Task: estimate the rev-vdW-DF2 result for Ca11Bi2O11 (C2/m).
Answer: V/N 16 A^3/atom

Q: What does a learned potential, on a structure that the potential relaxed and DFT didn't give for Ag1 Sc1 Se2 (P-31m)?
A: The mean atomic volume of the structure optimised with a machine-learned potential and not with DFT is 21.05 A^3/atom, the ΔE<sub>f</sub> with both energy and relaxation from an ML potential instead of DFT is -1.188 eV per atom and the energy relative to competing phases from a machine-learning potential, on a geometry optimized with the potential but not with DFT is 87 meV atom⁻¹.

Q: What does r2SCAN give for Al1 F6 Y1 (R-3)?
A: The theoretical density is 3.26 g cm⁻³, the energy relative to competing phases is 42 meV atom⁻¹ and the cohesive energy per atom is 5.76 eV per atom.

Task: estimate the r2SCAN result for the (10-12) surface of SrLaY3Ge3O13 (P63).
Answer: surface energy 1.0 J m⁻²